Calculated properties

tetragonal Sc5RuAg4 in P4/mmm, No. 123, 99Ru Mössbauer spectrum / DFT (r2SCAN) / δ(Ru) relative to metallic Ru -0.08 mm/s / eQV_zz(Ru) 0.35 mm/s / principal EFG component V_zz at the Ru site 4.48 ×10²¹ V/m² / asymmetry parameter η of the Ru EFG tensor 0.00
triclinic Zn2Fe(PO4)2 in P-1, No. 2 / r2SCAN+U / μ_0M_s 0.30 T
orthorhombic ordered Cd0.2Zn0.8Te0.8Se0.2 in Imm2, No. 44 / r2SCAN+SOC / spin splitting of the valence band 0.00 meV / spin-orbit-induced spin splitting in the conduction band 0.00 meV
schafarzikite (FeSb2O4) / r2SCAN+U shifted to the HSE06 gap / refractive index in the long-wavelength limit 2.14 / electronic part of the relative permittivity (ε_el) 4.58 / refractive index n (λ = 589 nm) 2.26 / optical anisotropy Δn in the long-wavelength limit 0.043 / 589 nm birefringence 0.029 / direct absorption edge (α = 1 μm⁻¹) 2.24 eV
orthorhombic LiCaCd2F8 in Pmmm, No. 47 / DFT (r2SCAN) / μ_0M_s 0.078 T / spin polarization P at the Fermi energy -99 %
monoclinic ordered Sr0.5Ca0.5Sb2 in Pm, No. 6 / r2SCAN+rVV10 / density of states at the Fermi level with spin-orbit coupling 0.13 per eV per atom
monoclinic YIn5I8 in C2, No. 5 / r2SCAN+rVV10 / yttrium 4d occupation number per atom 1.7 / indium 5s occupation number per atom 1.9 / mean energy of the filled indium 5s states measured from the valence band edge -2.98 eV / indium 5p occupation number per atom 1.0 / iodine 5p occupation number per atom 5.2 / mean energy of the filled iodine 5p states measured from the valence band edge -2.40 eV
TbPdAl in P-62m / DFT (r2SCAN) / terbium 5d occupation number per atom 2.1 / occupied Tb 5d band center relative to the Fermi level -2.36 eV / palladium 4d occupation number per atom 9.2 / occupied Pd 4d band center relative to the Fermi level -3.72 eV / aluminum 3p occupation number per atom 2.3 / occupied Al 3p band center relative to the Fermi level -2.59 eV
trigonal Cs2GdScS4 in P-3m1, No. 164 / r2SCAN+rVV10 / shortest Sc–S bond length 2.66 angstrom / shortest Gd–S bond length 2.76 angstrom / shortest Cs–S bond length 3.43 angstrom
orthorhombic ZnNiPt2O6 in Cmmm, No. 65 / r2SCAN+U / energy separation between the two highest valence bands 0.99 eV
monoclinic NbTe3O9 in Cc, No. 9 / DFT (r2SCAN) / volume 15.0 Å3/atom
TiSnS2 in R-3m / DFT (r2SCAN) / shear modulus G 25.8 GPa / Young's modulus of elasticity 68.2 GPa / negative ratio of transverse to axial strain 0.32 / theoretical density 4.51 g cm⁻³ / K 63.4 GPa / universal anisotropy index A^U 4.3
monoclinic C4H5ErN2O7S in P2_1/c, No. 14 / r2SCAN+rVV10 / DOS effective mass m*_DOS (holes) 3.3 mₑ / N_v at 300 K 1.5e+20 per cm³ / energy separation between the two highest valence bands 0.02 eV
triclinic C6H6BIO2 in P-1, No. 2 / r2SCAN+rVV10 / energy separation between the two highest valence bands 0.06 eV
rhombohedral Ca3Zn2Al7 in R-3m, No. 166 / DFT (r2SCAN) / bulk elastic modulus 66 GPa
tetragonal ordered LaZn2In0.5Ga1.5 in P-4m2, No. 115 / DFT (r2SCAN) / mean atoms-in-molecules (AIM) basin volume for La 23.3 Å³ / mean atoms-in-molecules (AIM) basin volume for Zn 17.8 Å³ / mean atoms-in-molecules (AIM) basin volume for In 23.2 Å³ / mean atoms-in-molecules (AIM) basin volume for Ga 20.6 Å³